DFT results

- hafnium oxide (space group Pca21, No. 29), nearest-neighbor Ti_Hf–Mg_Hf pair: hybrid DFT (HSE06) (remark: the host may rearrange around Mg_Hf–Ti_Hf(0)) (0/2-) level relative to the valence band maximum 1.50 eV, (0/2-) level's depth below the conduction band minimum 4.59 eV